DFT results

diamond cubic elemental silicon, H(i)-Ag(Si) associate, charge -1, Cs symmetry, local vibrational mode: the 2nd highest of 2 by HSE06 at r2SCAN's lattice => ω_harm (64-site cell, 1 k-point) 1166 cm^-1
monoclinic ZrO2 [P21/c], C on O's site next to interstitial H, charge +1, at a 3-fold site of O, C1 symmetry, local vibrational mode: the 3rd highest of 3, mainly a stretch of O-C by HSE06 at r2SCAN's lattice (remark: its lab check passed, but had no case like this) => harmonic vibrational frequency 908 cm^-1
gaseous TiH2F⁻, triplet, anion of: fluorodihydridotitanium by ωB97X-D3(BJ) => ω_harm (mode 1 of 6, numbered by increasing wavenumber) 294 cm^-1, ω_harm (mode 2 of 6, numbered by increasing wavenumber) 302 cm^-1, ω_harm (mode 3 of 6, numbered by increasing wavenumber) 469 cm^-1, ω_harm (mode 4 of 6, numbered by increasing wavenumber) 603 cm^-1, ω_harm (mode 5 of 6, numbered by increasing wavenumber) 1294 cm^-1, ω_harm (mode 6 of 6, numbered by increasing wavenumber) 1324 cm^-1
a-SiO2 (4.1 OH/nm²), band of the rock of CH3 bonded to Si (mixed with the antisymmetric Si-C stretch of CH3 bonded to Si; the 2nd highest in wavenumber of 3 such; 2 modes per cell) at the reacting site after the step O-H* + SiMe3Cl → O-SiMe3* + HCl, 1.5 nm² per periodic cell by r2SCAN+rVV10 (remark: such values missed their lab check in r2SCAN+rVV10; one small patch, and a learned potential made the glass; the product may have lower forms) => mean harmonic wavenumber weighted by IR intensity 763 cm^-1, harmonic wavenumber with deuterium substituted for hydrogen 619 cm^-1
β-Si3N4(0001) with 6.0 NH2/nm² and 6.0 NH/nm², band of the Si-N stretch of NH2 bonded to Si (mixed with the motion of the slab's own bonds; 3 modes per cell) at the reacting site before the step N-H* + Hf(OMe)4 → N-Hf(OMe)3* + MeOH, 1.5 nm² per periodic cell by r2SCAN+rVV10 (remark: such values missed their lab check in r2SCAN+rVV10) => mean harmonic wavenumber weighted by IR intensity 835 cm^-1, harmonic wavenumber with deuterium substituted for hydrogen 792 cm^-1
clean Ru(0001) surface, band of the up-and-down vibration of H bonded to three Ru (mixed with the rock of CH3 bonded to O; one mode per cell) at the reacting site before the step OMe* + H* → MeOH (earlier: MeOH dissociates at a bond to H), 1.0 nm² per periodic cell by r2SCAN+rVV10 (remark: such values missed their lab check in r2SCAN+rVV10) => harmonic frequency 1159 cm^-1
monoclinic hafnium(IV) oxide [P21/c], Sr(Hf)-N(O) associate, charge +2, at a 3-fold site of O, C1 symmetry, local vibrational mode: the 2nd highest of 2 by HSE06 at r2SCAN's lattice (remark: its lab check passed, but had no case like this) => ω_harm (96-site cell, 1 k-point) 973 cm^-1
hexagonal gallium mononitride, Zn(Ga)-B(Ga) associate, charge -1, C1 symmetry, local vibrational mode: the 3rd highest of 8 by RPBE at r2SCAN's lattice (remark: may lie within the host's longitudinal optical band) => harmonic vibrational frequency 744 cm^-1
4H-SiC [P63mc], vanadium (V, which isn't a vacancy) on Si's site next to interstitial H, 4H polytype, charge +1, C1 but nearly Cs symmetry, local vibrational mode: the 2nd highest of 2 by RPBE at r2SCAN's lattice (remark: may lie within the host's longitudinal optical band) => harmonic vibrational frequency 1017 cm^-1
indium gallium zinc oxide (InGaZnO4) [P2/m], V(O)-Si(Ga) associate, Ga and Zn ordered in rows, charge +1, C1 but nearly Cs symmetry, local vibrational mode: the 3rd highest of 4 by r²SCAN (remark: its lab check passed, but had no case like this) => harmonic vibrational frequency 864 cm^-1, wavenumber ν̃ in the harmonic approximation (Si-30 replacing Si-28 on the defect's Si site) 852 cm^-1
α-Al2O3(0001) (hydroxylated, bridging OH: 15.3 nm⁻²), band of the bend of CH bonded to two C and Hf (the 2nd highest in wavenumber of 8 such; one mode per cell) at the reacting site after the step O-H* + Hf(MeCp)2Me(OMe) → O-Hf(MeCp)2(OMe)* + CH4, 1.4 nm² per periodic cell by PBEsol (remark: such values missed their lab check in r2SCAN+rVV10; the product may have lower forms) => harmonic frequency 1205 cm^-1
h-boron nitride [P63/mmc], point defect H(i), at the measured lattice, charge -1, C3v symmetry, local vibrational mode: the only one, mainly a stretch of B-H by r²SCAN => harmonic vibrational frequency 2554 cm^-1, harmonic vibrational frequency of the deuterated defect (H → D) 1862 cm^-1, harmonic frequency with ¹⁰B replacing one ¹¹B atom 1.21 Å from the defect's H 2561 cm^-1
gaseous HfOI, name: iodooxohafnium by ωB97X-D3(BJ) => ω_harm (mode 1 of 3, numbered by increasing wavenumber) 133 cm^-1, ω_harm (mode 2 of 3, numbered by increasing wavenumber) 217 cm^-1, ω_harm (mode 3 of 3, numbered by increasing wavenumber) 976 cm^-1
gaseous RuI3⁻, quintet, anion of: ruthenium triiodide by ωB97X-D3(BJ) => ω_harm (mode 1 of 6, numbered by increasing wavenumber) 35 cm^-1, ω_harm (mode 2 of 6, numbered by increasing wavenumber) 37 cm^-1, ω_harm (mode 3 of 6, numbered by increasing wavenumber) 55 cm^-1, ω_harm (mode 4 of 6, numbered by increasing wavenumber) 141 cm^-1, ω_harm (mode 5 of 6, numbered by increasing wavenumber) 221 cm^-1, ω_harm (mode 6 of 6, numbered by increasing wavenumber) 221 cm^-1
hydroxylated bixbyite-type In2O3(111) (3.4 bridging OH nm⁻²), loss peak (mostly the O-H stretch of OH bonded to three In) in the infrared difference spectrum (after less before, reacting groups only, field normal to the surface, 20 cm-1 line width) of the step O-H* + HfCl4 → O-HfCl3* + HCl, 1.8 nm² per periodic cell by r2SCAN+rVV10 (remark: such values missed their lab check in r2SCAN+rVV10; the product may have lower forms) => harmonic frequency 3785 cm^-1
gaseous NBr3⁺, doublet, cation of: nitrogen tribromide by ωB97X-D3(BJ) => ω_harm (mode 1 of 6, numbered by increasing wavenumber) 168 cm^-1, ω_harm (mode 2 of 6, numbered by increasing wavenumber) 169 cm^-1, ω_harm (mode 3 of 6, numbered by increasing wavenumber) 181 cm^-1, ω_harm (mode 4 of 6, numbered by increasing wavenumber) 315 cm^-1, ω_harm (mode 5 of 6, numbered by increasing wavenumber) 807 cm^-1, ω_harm (mode 6 of 6, numbered by increasing wavenumber) 807 cm^-1